Relaxed structures from a DFT study of these cases:
- a Ga dangling bond (backed by three N) with Zn in place of the Ga near the interface of SiO2 on the polar faces of GaN
- a Ga dangling bond (backed by three N) near the interface of SiO2 on the polar faces of GaN

They can include metastable forms and reference structures, such as a clean host or a free molecule. Learned potentials proposed many of the starting structures, and made any amorphous part.

A periodic cell (Ga78H5N75O73Si33Zn, charge +3, net moment 1 μB), relaxed in r2SCAN:
265
Lattice="11.4786 0 0 -0.4415 11.4701 0 0.483 -0.349 25.1699" pbc="T T T"
N 2.331 8.86 0.402
N 8.507 7.238 0.519
N 4.611 11.148 0.578
N 9.424 4.217 0.704
N 3.272 5.749 0.722
N 0.164 6.491 0.711
N 5.436 8.049 0.671
N 1.905 0.478 0.82
N 1.045 3.485 0.846
N 6.314 4.98 0.782
N 10.735 9.586 0.821
N 7.739 10.388 0.833
N 10.33 1.207 0.891
N 7.225 1.972 0.861
N 4.143 2.749 0.9
Ga 4.09 9.384 1.207
Ga 3.734 0.916 1.327
Ga 8.095 5.48 1.324
Ga 1.916 7.082 1.264
Ga 10.308 7.758 1.258
Ga 7.231 8.586 1.328
Ga 1.055 10.105 1.311
Ga 6.781 0.159 1.367
Ga 9.008 2.461 1.435
Ga 2.795 4.007 1.44
Ga 11.169 4.758 1.379
Ga 5.02 6.265 1.415
Ga 0.58 1.722 1.488
Ga 5.909 3.236 1.47
Ga 9.477 10.912 1.489
N 1.933 7.071 3.247
N 10.29 7.798 3.245
N 4.12 9.348 3.205
N 6.78 0.157 3.322
N 3.705 0.926 3.304
N 11.185 4.749 3.331
N 8.104 5.526 3.281
N 5.014 6.291 3.334
N 7.222 8.564 3.274
N 1.055 10.095 3.272
N 0.61 1.704 3.409
N 8.984 2.469 3.383
N 5.897 3.229 3.393
N 2.801 4.003 3.367
N 9.447 10.872 3.41
Ga 1.94 0.407 3.948
Ga 0.156 6.547 3.911
Ga 8.545 7.297 3.943
Ga 5.447 8.089 3.922
Ga 2.379 8.841 3.924
Ga 10.773 9.568 3.938
Ga 4.572 11.116 3.935
Ga 10.317 1.196 4.019
Ga 7.218 1.938 3.989
Ga 4.123 2.709 3.989
Ga 1.034 3.494 3.999
Ga 9.417 4.262 3.977
Ga 6.35 5.022 3.975
Ga 3.242 5.795 3.957
Ga 7.663 10.351 3.958
N 1.924 0.41 5.906
N 7.208 1.946 5.929
N 4.114 2.721 5.946
N 1.032 3.485 5.937
N 9.41 4.268 5.927
N 6.341 5.026 5.922
N 3.257 5.786 5.911
N 0.163 6.543 5.893
N 8.54 7.302 5.904
N 5.462 8.077 5.891
N 2.381 8.85 5.897
N 10.776 9.581 5.895
N 7.666 10.352 5.914
N 4.578 11.121 5.902
N 10.319 1.189 5.969
Ga 6.789 0.159 6.546
Ga 3.682 0.916 6.534
Ga 8.971 2.474 6.536
Ga 5.897 3.241 6.545
Ga 11.183 4.75 6.538
Ga 1.937 7.062 6.51
Ga 10.303 7.816 6.529
Ga 4.152 9.344 6.542
Ga 1.041 10.113 6.549
Ga 9.443 10.847 6.533
Ga 0.624 1.695 6.563
Ga 2.783 4.011 6.557
Ga 8.089 5.532 6.588
Ga 5.024 6.297 6.551
Ga 7.226 8.578 6.556
N 6.802 0.164 8.508
N 3.67 0.916 8.49
N 0.637 1.693 8.535
N 8.958 2.473 8.47
N 5.888 3.252 8.496
N 2.749 4.025 8.523
N 11.174 4.734 8.501
N 5.032 6.295 8.529
N 1.957 7.07 8.475
N 10.297 7.815 8.494
N 7.239 8.581 8.525
N 4.173 9.345 8.524
N 1.039 10.126 8.54
N 9.466 10.833 8.489
N 8.068 5.527 8.561
Ga 10.298 1.19 9.021
Ga 4.104 2.729 9.04
Ga 0.165 6.535 8.992
Ga 7.203 1.965 9.125
Ga 9.399 4.234 9.141
Ga 3.279 5.784 9.133
Ga 2.384 8.866 9.066
Ga 4.587 11.164 9.099
Ga 1.937 0.425 9.217
Ga 0.993 3.471 9.206
Ga 6.304 5.004 9.23
Ga 8.542 7.303 9.186
Ga 5.504 8.057 9.173
Ga 10.769 9.567 9.186
Ga 7.705 10.367 9.153
N 10.262 1.193 10.902
N 4.07 2.739 10.922
N 0.234 6.538 10.909
N 7.165 1.972 11.081
N 9.379 4.226 11.088
N 3.289 5.841 11.143
N 2.421 8.877 11.067
N 7.767 10.386 11.107
N 4.572 11.177 11.079
N 8.543 7.28 11.168
N 5.532 8.086 11.194
N 10.812 9.498 11.235
N 1.955 0.42 11.313
N 0.883 3.43 11.305
N 6.229 4.99 11.274
Ga 1.951 7.084 11.372
Zn 2.729 4.002 11.505
Ga 4.204 9.386 11.463
Ga 6.831 0.179 11.701
Ga 3.784 1.059 11.715
Ga 0.447 1.578 11.735
Ga 8.953 2.424 11.673
Ga 5.759 3.132 11.702
Ga 11.114 4.84 11.672
Ga 10.348 7.635 11.696
Ga 9.552 10.92 11.672
Ga 8.041 5.468 11.765
Ga 4.975 6.349 11.934
Ga 7.315 8.638 11.859
Ga 1.088 10.066 11.883
O 10.681 6.067 13.118
O 10.964 0.291 13.207
O 4.88 2.015 13.182
O 8.921 1.945 13.425
O 6.163 11.217 13.418
O 8.188 5.338 13.557
O 1.442 9.461 13.591
O 4.618 6.775 13.739
O 7.442 8.884 13.661
Si 9.801 0.885 14.256
Si 9.602 5.576 14.266
Si 7.07 10.293 14.375
O 8.467 11.083 14.742
Si 4.913 2.33 14.788
O 5.96 3.584 14.928
O 3.575 10.347 14.89
O 10.11 4.215 14.955
O 2.842 5.283 15.013
Si 2.222 9.494 14.962
Si 3.895 6.517 15.126
O 3.414 2.766 15.247
O 9.595 6.788 15.336
O 2.712 7.828 15.35
O 10.535 1.631 15.487
O 5.326 1.059 15.682
O 0.928 3.44 15.675
O 6.091 10.132 15.677
Si 2.449 3.914 15.841
Si 10.829 3.159 15.94
Si 4.719 10.936 15.937
O 7.32 5.752 16.058
H 2.155 7.582 16.112
Si 6.74 4.22 16.212
O 1.363 9.753 16.264
O 4.685 6.606 16.539
Si 8.46 6.87 16.475
O 7.872 3.19 16.7
O 8.061 8.43 16.689
O 10.336 9.822 16.795
O 2.659 4.271 17.369
O 5.607 4.335 17.376
O 4.163 10.673 17.429
O 10.309 3.314 17.48
Si 0.309 9.606 17.486
Si 8.874 9.597 17.482
O 7.94 10.902 17.664
Si 5.24 5.822 17.916
O 9.073 6.412 17.901
Si 8.782 3.127 18.058
O 0.514 8.12 18.137
O 0.689 10.748 18.559
O 6.561 6.37 18.706
O 8.539 1.74 18.825
Si 4.755 -0.2 18.939
Si 2.677 4.868 18.859
Si 7.874 0.277 18.97
O 4.025 5.772 18.97
O 9.319 9.188 18.995
O 6.274 0.329 19.074
O 3.787 1.1 19.097
O 8.293 4.286 19.089
O 1.396 5.813 19.119
Si 8.097 5.896 19.091
Si 0.92 7.312 19.508
O 2.74 3.586 19.805
O 3.926 10.081 19.99
Si 1.014 -0.175 20.088
Si 2.937 2.028 20.13
O 1.454 1.373 20.206
O 2.183 8.072 20.164
O 7.965 11.002 20.314
Si 9.281 10.074 20.365
O 8.557 6.527 20.496
O 11.154 7.194 20.547
O 10.531 11.079 20.557
Si 2.773 9.383 20.909
O 1.571 10.463 21.047
Si 9.719 7.349 21.275
O 3.774 2.063 21.51
O 9.322 8.907 21.463
O 5.453 0.067 22.277
O 3.204 8.944 22.423
Si 4.667 1.405 22.639
O 9.719 6.786 22.823
O 5.892 2.301 23.292
O 5.689 8.959 23.37
O 11.155 4.548 23.523
O 1.163 7.591 23.47
O 9.757 2.239 23.64
O 5.011 4.339 23.586
O 8.495 4.511 23.595
O 2.404 4.965 23.562
O 1.1 1.184 23.703
O 7.013 6.531 23.671
O 4.382 6.805 23.731
O 7.787 -0.244 23.784
O 8.261 8.626 23.843
Si 2.273 8.697 23.755
O 9.909 10.639 23.797
Ga 5.604 10.701 23.782
O 3.667 0.948 23.852
Ga 0.84 5.855 23.928
O 1.576 10.17 23.863
Ga 6.757 4.512 24.018
Si 8.607 7.064 23.958
Ga 10.838 0.888 24.087
Si 9.868 3.777 24.056
Si 3.835 5.321 24.113
Si 5.758 7.579 24.084
Si 2.264 0.248 24.237
Si 8.446 10.172 24.234
H 7.735 1.593 25.006
H 1.53 3.093 24.991
H 11.161 9.357 24.975
H 4.678 2.439 25.053

A periodic cell (Ga78H5N75O73Si33Zn, charge +4), relaxed in r2SCAN:
265
Lattice="11.4786 0 0 -0.4415 11.4701 0 0.483 -0.349 25.1699" pbc="T T T"
N 2.302 8.859 0.427
N 8.457 7.221 0.509
N 4.59 11.13 0.603
N 9.38 4.199 0.704
N 6.25 4.904 0.742
N 3.224 5.746 0.716
N 0.116 6.494 0.709
N 5.407 8.027 0.68
N 1.889 0.474 0.843
N 10.707 9.575 0.828
N 7.717 10.369 0.845
N 10.312 1.198 0.906
N 7.194 1.942 0.891
N 1.008 3.482 0.852
N 4.104 2.734 0.953
Ga 10.25 7.748 1.243
Ga 4.068 9.361 1.207
Ga 3.714 0.895 1.347
Ga 8.017 5.455 1.264
Ga 1.875 7.078 1.253
Ga 7.196 8.562 1.316
Ga 1.027 10.101 1.309
Ga 6.757 0.128 1.38
Ga 8.975 2.448 1.424
Ga 2.759 4.011 1.434
Ga 11.122 4.755 1.353
Ga 4.995 6.226 1.369
Ga 0.564 1.716 1.49
Ga 5.875 3.204 1.509
Ga 9.451 10.899 1.489
N 1.902 7.055 3.249
N 10.256 7.783 3.246
N 4.093 9.327 3.217
N 6.754 0.13 3.343
N 3.68 0.901 3.332
N 11.153 4.734 3.323
N 8.064 5.504 3.259
N 4.989 6.266 3.315
N 7.193 8.544 3.278
N 1.025 10.079 3.28
N 0.585 1.687 3.421
N 8.957 2.446 3.386
N 5.87 3.2 3.43
N 2.771 3.987 3.373
N 9.422 10.853 3.419
Ga 3.22 5.779 3.948
Ga 0.127 6.532 3.902
Ga 8.513 7.271 3.934
Ga 5.419 8.06 3.918
Ga 2.354 8.823 3.926
Ga 10.749 9.546 3.944
Ga 1.916 0.383 3.964
Ga 10.294 1.175 4.024
Ga 7.195 1.906 4.001
Ga 4.088 2.686 4.001
Ga 1.006 3.482 3.998
Ga 9.383 4.248 3.959
Ga 6.321 5.004 3.974
Ga 7.64 10.321 3.967
Ga 4.548 11.086 3.955
N 1.898 0.385 5.923
N 7.183 1.918 5.942
N 1.006 3.466 5.941
N 9.383 4.248 5.918
N 6.313 5.007 5.925
N 3.234 5.766 5.907
N 0.135 6.524 5.886
N 8.514 7.281 5.904
N 5.432 8.056 5.896
N 2.355 8.832 5.898
N 10.754 9.559 5.906
N 7.641 10.327 5.926
N 4.551 11.094 5.924
N 10.294 1.166 5.975
N 4.082 2.699 5.959
Ga 8.945 2.456 6.541
Ga 5.866 3.222 6.55
Ga 11.155 4.737 6.538
Ga 1.91 7.047 6.506
Ga 10.276 7.796 6.54
Ga 9.417 10.824 6.549
Ga 6.759 0.133 6.569
Ga 3.654 0.894 6.557
Ga 0.599 1.675 6.577
Ga 2.757 3.999 6.57
Ga 8.061 5.515 6.591
Ga 4.994 6.281 6.567
Ga 7.193 8.554 6.571
Ga 4.117 9.318 6.574
Ga 1.02 10.087 6.582
N 1.941 7.047 8.448
N 6.775 0.133 8.528
N 3.65 0.891 8.508
N 0.617 1.666 8.538
N 8.934 2.451 8.47
N 5.863 3.225 8.496
N 2.728 4.011 8.533
N 11.158 4.711 8.496
N 5.01 6.273 8.536
N 10.281 7.791 8.502
N 7.212 8.554 8.537
N 9.446 10.804 8.5
N 8.049 5.507 8.558
N 4.138 9.311 8.553
N 1.027 10.09 8.566
Ga 10.28 1.162 9.032
Ga 0.174 6.515 9.014
Ga 7.179 1.939 9.138
Ga 4.08 2.705 9.061
Ga 9.384 4.212 9.143
Ga 4.558 11.127 9.14
Ga 0.975 3.44 9.222
Ga 6.283 4.975 9.239
Ga 3.244 5.788 9.174
Ga 8.527 7.283 9.206
Ga 5.479 8.03 9.219
Ga 2.353 8.802 9.154
Ga 10.757 9.541 9.224
Ga 7.686 10.337 9.179
Ga 1.92 0.395 9.254
N 10.233 1.177 10.904
N 4.039 2.727 10.941
N 0.246 6.516 10.89
N 7.138 1.954 11.08
N 9.37 4.204 11.08
N 3.277 5.833 11.119
N 2.388 8.804 11.115
N 7.748 10.365 11.127
N 4.542 11.15 11.115
N 6.233 4.95 11.242
N 8.524 7.274 11.177
N 5.508 8.062 11.232
N 1.935 0.41 11.3
N 0.871 3.402 11.3
N 10.795 9.484 11.256
Zn 2.701 4.028 11.523
Ga 4.149 9.349 11.522
Ga 6.801 0.167 11.721
Ga 8.927 2.414 11.688
Ga 11.104 4.847 11.665
Ga 10.353 7.603 11.712
Ga 9.533 10.907 11.707
Ga 3.756 1.045 11.777
Ga 0.416 1.546 11.78
Ga 5.736 3.123 11.752
Ga 8.023 5.464 11.777
Ga 1.908 7.02 11.781
Ga 7.28 8.623 11.912
Ga 1.085 10.049 11.939
Ga 4.965 6.29 11.971
O 10.625 6.076 13.072
O 10.972 0.339 13.197
O 4.895 2.029 13.191
H 1.667 6.893 13.309
O 8.924 1.966 13.434
O 6.199 11.282 13.447
O 8.178 5.321 13.554
O 7.382 8.921 13.7
O 1.425 9.752 13.672
O 4.841 6.336 13.783
Si 9.819 0.923 14.279
Si 9.59 5.592 14.268
Si 7.07 10.346 14.432
O 8.51 11.094 14.73
Si 4.937 2.432 14.8
O 3.157 8.055 14.781
O 6.043 3.633 14.861
O 10.126 4.235 14.924
Si 2.374 9.476 14.936
O 3.542 10.613 14.934
Si 3.924 6.654 15.082
O 3.447 2.955 15.168
O 2.772 5.483 15.174
O 9.619 6.835 15.289
O 10.567 1.68 15.483
O 5.352 1.205 15.747
O 0.952 3.511 15.656
O 6.091 10.262 15.727
Si 10.866 3.213 15.94
Si 2.459 4.041 15.863
O 7.359 5.844 16.013
Si 4.706 11.075 15.981
Si 6.768 4.314 16.157
O 1.55 9.493 16.304
Si 8.501 6.952 16.447
O 4.728 6.767 16.51
O 8.168 8.532 16.639
O 7.891 3.292 16.688
O 10.504 9.844 16.832
O 5.602 4.448 17.281
O 2.662 4.191 17.43
O 10.329 3.381 17.467
Si 0.487 9.556 17.501
Si 9.021 9.647 17.476
O 4.19 10.772 17.478
O 8.13 10.985 17.656
Si 5.256 5.938 17.845
O 9.099 6.479 17.87
Si 8.797 3.21 18.046
O 0.508 8.136 18.297
O 0.911 10.758 18.518
O 6.585 6.448 18.661
O 8.56 1.823 18.817
Si 2.74 4.879 18.88
O 4.05 5.839 18.91
Si 4.872 -0.199 19.002
Si 8.008 0.315 18.968
O 9.37 9.185 18.997
O 6.413 0.254 19.096
O 8.317 4.368 19.082
Si 8.113 5.977 19.061
O 1.445 5.786 19.195
O 3.983 1.135 19.257
Si 0.973 7.282 19.593
O 2.901 3.632 19.871
Si 1.175 -0.155 20.037
O 4.034 10.045 20.017
O 1.61 1.394 20.231
Si 3.089 2.079 20.224
O 2.248 8.04 20.247
Si 9.412 10.095 20.345
O 8.133 11.075 20.32
O 8.575 6.616 20.465
O 10.685 11.081 20.478
O 11.221 7.124 20.654
Si 2.857 9.375 20.922
O 1.683 10.481 21.05
Si 9.755 7.364 21.285
O 9.453 8.948 21.474
O 3.882 2.174 21.639
O 5.445 0.104 22.308
O 3.243 8.957 22.466
Si 4.783 1.499 22.758
O 9.673 6.764 22.826
O 5.697 8.97 23.403
O 5.979 2.308 23.526
O 4.928 4.473 23.492
O 11.082 4.564 23.541
O 1.13 7.636 23.494
O 8.387 4.438 23.62
O 2.324 5.019 23.568
O 1.121 1.209 23.741
O 9.745 2.218 23.651
O 6.972 6.548 23.655
O 7.778 -0.233 23.812
O 4.291 6.89 23.774
O 8.273 8.638 23.832
Si 2.277 8.71 23.762
O 9.91 10.646 23.837
Ga 5.593 10.708 23.789
O 3.713 0.971 23.914
Ga 0.757 5.894 23.896
Si 8.533 7.054 23.928
O 1.599 10.192 23.879
Si 9.799 3.767 24.041
Ga 6.635 4.097 23.951
Ga 10.855 0.891 24.073
Si 3.764 5.379 24.09
Si 5.739 7.561 24.074
Si 2.298 0.269 24.246
Si 8.437 10.171 24.237
H 7.672 1.556 25.034
H 1.499 3.085 24.996
H 11.135 9.349 24.98
H 4.66 2.412 25.107

A periodic cell (Ga78H5N75O73Si33Zn), relaxed in HSE06:
265
Lattice="11.4786 0 0 -0.4415 11.4701 0 0.483 -0.349 25.1699" pbc="T T T"
N 2.308 8.861 0.444
N 8.463 7.22 0.51
N 4.595 11.13 0.614
N 9.386 4.198 0.707
N 3.226 5.745 0.724
N 0.123 6.493 0.727
N 5.414 8.025 0.697
N 6.251 4.893 0.75
N 10.714 9.578 0.83
N 1.895 0.475 0.852
N 10.316 1.203 0.913
N 7.2 1.939 0.905
N 1.013 3.481 0.857
N 7.722 10.366 0.853
N 4.113 2.733 0.972
Ga 4.076 9.363 1.224
Ga 8.017 5.447 1.266
Ga 1.885 7.075 1.273
Ga 10.259 7.75 1.259
Ga 7.202 8.559 1.329
Ga 1.034 10.102 1.32
Ga 6.76 0.127 1.391
Ga 3.721 0.896 1.364
Ga 8.98 2.446 1.442
Ga 2.767 4.007 1.443
Ga 11.127 4.752 1.37
Ga 5 6.215 1.376
Ga 0.567 1.716 1.503
Ga 5.881 3.199 1.53
Ga 9.458 10.902 1.496
N 10.255 7.785 3.246
N 4.094 9.328 3.222
N 6.755 0.13 3.348
N 3.68 0.901 3.34
N 11.151 4.733 3.326
N 8.063 5.506 3.256
N 4.988 6.266 3.316
N 1.902 7.056 3.254
N 7.193 8.545 3.28
N 1.025 10.08 3.281
N 0.586 1.689 3.422
N 8.956 2.449 3.392
N 5.87 3.201 3.442
N 2.769 3.988 3.374
N 9.421 10.855 3.418
Ga 0.123 6.532 3.907
Ga 8.51 7.27 3.937
Ga 5.417 8.06 3.922
Ga 2.351 8.826 3.931
Ga 10.746 9.55 3.947
Ga 1.913 0.386 3.967
Ga 10.292 1.18 4.025
Ga 7.195 1.91 4.009
Ga 4.085 2.691 4.008
Ga 1.004 3.484 4.003
Ga 9.378 4.251 3.965
Ga 6.32 5.008 3.978
Ga 3.218 5.78 3.953
Ga 7.639 10.324 3.97
Ga 4.547 11.088 3.961
N 1.896 0.386 5.918
N 7.181 1.919 5.942
N 1.004 3.468 5.935
N 9.377 4.25 5.915
N 6.311 5.009 5.922
N 3.232 5.767 5.9
N 0.131 6.525 5.88
N 8.511 7.282 5.898
N 5.43 8.055 5.892
N 2.354 8.833 5.892
N 10.752 9.559 5.898
N 7.64 10.327 5.923
N 4.55 11.092 5.922
N 10.293 1.167 5.97
N 4.079 2.7 5.958
Ga 3.655 0.893 6.549
Ga 8.946 2.457 6.535
Ga 5.867 3.222 6.546
Ga 11.153 4.735 6.535
Ga 1.909 7.043 6.505
Ga 10.275 7.794 6.537
Ga 9.42 10.822 6.541
Ga 6.761 0.132 6.563
Ga 0.6 1.677 6.568
Ga 2.753 4.001 6.57
Ga 8.059 5.514 6.589
Ga 4.99 6.277 6.566
Ga 7.193 8.551 6.565
Ga 4.117 9.313 6.57
Ga 1.019 10.084 6.572
N 1.93 7.049 8.432
N 6.771 0.137 8.517
N 3.647 0.891 8.495
N 0.613 1.669 8.527
N 8.932 2.454 8.46
N 5.86 3.23 8.487
N 2.723 4.013 8.522
N 11.148 4.711 8.481
N 5 6.274 8.525
N 10.27 7.795 8.49
N 7.206 8.557 8.528
N 4.133 9.31 8.544
N 1.019 10.092 8.546
N 9.44 10.807 8.489
N 8.04 5.511 8.55
Ga 10.273 1.168 9.011
Ga 4.072 2.713 9.042
Ga 0.164 6.517 9.006
Ga 7.174 1.947 9.12
Ga 9.376 4.221 9.128
Ga 2.337 8.799 9.138
Ga 4.553 11.128 9.117
Ga 1.912 0.393 9.226
Ga 0.969 3.452 9.204
Ga 6.272 4.984 9.23
Ga 3.229 5.796 9.179
Ga 8.517 7.285 9.195
Ga 5.472 8.025 9.199
Ga 10.753 9.541 9.201
Ga 7.679 10.34 9.159
N 10.236 1.172 10.885
N 4.049 2.709 10.918
N 0.225 6.51 10.871
N 7.145 1.952 11.064
N 9.353 4.209 11.062
N 3.258 5.843 11.107
N 2.374 8.813 11.085
N 7.746 10.368 11.107
N 4.546 11.136 11.098
N 6.224 4.955 11.237
N 8.514 7.275 11.173
N 5.503 8.058 11.215
N 10.794 9.484 11.241
N 1.931 0.404 11.277
N 0.857 3.407 11.277
Zn 2.713 4.012 11.49
Ga 4.135 9.331 11.455
Ga 8.933 2.413 11.648
Ga 11.097 4.839 11.62
Ga 6.805 0.161 11.681
Ga 3.755 1.034 11.708
Ga 0.429 1.558 11.716
Ga 5.737 3.114 11.697
Ga 10.353 7.594 11.661
Ga 9.54 10.902 11.664
Ga 8.02 5.452 11.757
Ga 1.896 7.011 11.783
Ga 4.934 6.276 11.947
Ga 7.276 8.628 11.88
Ga 1.098 10.036 11.912
O 10.615 6.045 13.062
O 10.964 0.334 13.176
O 4.878 2.067 13.186
H 1.644 6.968 13.292
O 6.657 -0.103 13.431
O 8.965 2.012 13.415
O 8.167 5.32 13.55
O 7.372 8.98 13.671
O 1.459 9.769 13.662
O 4.801 6.378 13.776
Si 9.831 0.941 14.238
Si 9.581 5.588 14.242
Si 7.064 10.402 14.387
O 8.5 11.141 14.731
Si 4.919 2.444 14.78
O 6.025 3.642 14.891
O 3.165 8.082 14.9
Si 2.372 9.489 14.94
O 10.103 4.262 14.979
O 3.527 10.637 14.963
Si 3.915 6.667 15.09
O 3.434 2.964 15.177
O 2.77 5.493 15.216
O 9.593 6.833 15.275
O 10.584 1.69 15.456
O 5.331 1.229 15.749
O 0.944 3.534 15.684
O 6.095 10.303 15.696
Si 10.86 3.214 15.936
Si 2.458 4.052 15.877
O 7.351 5.826 16.039
Si 4.71 11.098 15.973
Si 6.76 4.3 16.176
O 1.518 9.543 16.298
Si 8.496 6.934 16.442
O 4.74 6.731 16.526
O 7.885 3.277 16.706
O 8.161 8.508 16.672
O 10.484 9.84 16.85
O 5.62 4.422 17.324
O 2.667 4.15 17.45
O 10.324 3.336 17.476
Si 0.477 9.567 17.502
Si 9.008 9.633 17.49
O 4.231 10.792 17.484
O 8.111 10.963 17.685
Si 5.254 5.915 17.854
O 9.097 6.452 17.863
Si 8.795 3.188 18.051
O 0.516 8.145 18.297
O 0.887 10.774 18.519
O 6.585 6.425 18.677
O 8.546 1.807 18.83
Si 2.744 4.849 18.888
O 4.057 5.803 18.927
Si 4.875 -0.213 19.02
Si 8.003 0.298 18.995
O 9.369 9.185 19.009
O 8.331 4.351 19.09
Si 8.115 5.959 19.057
O 6.417 0.232 19.152
O 1.447 5.772 19.174
O 3.993 1.122 19.28
Si 0.98 7.268 19.581
O 2.885 3.612 19.894
O 4.017 10.01 19.995
Si 1.189 -0.168 20.051
O 2.259 8.004 20.233
O 1.65 1.365 20.281
Si 3.125 2.07 20.272
O 8.151 11.069 20.339
O 8.586 6.611 20.448
Si 9.429 10.091 20.356
O 10.691 11.085 20.481
O 11.219 7.104 20.634
Si 2.861 9.336 20.927
O 1.669 10.419 21.031
Si 9.761 7.348 21.285
O 9.481 8.934 21.466
O 3.959 2.194 21.648
O 5.343 0.049 22.348
O 3.241 8.904 22.451
Si 4.827 1.492 22.798
O 9.645 6.753 22.812
O 5.724 8.97 23.426
O 4.934 4.5 23.505
O 1.131 7.655 23.529
O 9.796 2.244 23.622
O 6.039 2.258 23.56
O 8.37 4.422 23.647
O 11.063 4.611 23.551
O 2.34 5.052 23.568
O 1.123 1.18 23.743
O 6.975 6.575 23.662
O 7.789 -0.243 23.821
O 4.277 6.926 23.82
O 8.32 8.644 23.834
Si 2.307 8.699 23.782
Ga 5.602 10.712 23.788
O 9.909 10.659 23.84
O 3.695 1.065 23.947
Ga 0.777 5.904 23.938
Si 8.529 7.058 23.94
O 1.687 10.208 23.872
Ga 6.609 4.013 23.967
Ga 10.857 0.899 24.109
Si 9.8 3.78 24.054
Si 3.786 5.395 24.098
Si 5.74 7.569 24.099
Si 2.325 0.287 24.264
Si 8.445 10.174 24.256
H 1.507 3.078 25.006
H 11.14 9.349 24.985
H 7.655 1.555 25.051
H 4.671 2.398 25.128
